First-principles data

[r2SCAN] HgAl2S4 in P-42m, No. 111: ΔH_f = -0.99 eV per atom
[PBE] BaPbPI in Pmm2, at 1.5 GPa: unit-cell parameter a = 4.262 angstrom, unit-cell edge length b = 5.075 angstrom, unit cell dimension c = 8.322 angstrom, crystal density = 4.634 g cm⁻³, ⟨d_NN⟩ = 2.948 angstrom, minimum distance from P to its nearest neighbors = 2.713 angstrom